DFT results

crystal  space group  method  result
W2FeMgN4  #11  r2SCAN  mean net atomic charge of Mg from Bader analysis 1.71 e; mean net atomic charge of Fe from Bader analysis 1.21 e; mean net atomic charge of W from Bader analysis 1.82 e; mean net atomic charge of N from Bader analysis -1.64 e
C9H13NO6S  #4  r²SCAN+rVV10  mean net atomic charge of C from Bader analysis 0.19 e; mean net atomic charge of H from Bader analysis 0.31 e; mean net atomic charge of O from Bader analysis -1.32 e; mean net atomic charge of N from Bader analysis -1.15 e; mean net atomic charge of S from Bader analysis 3.37 e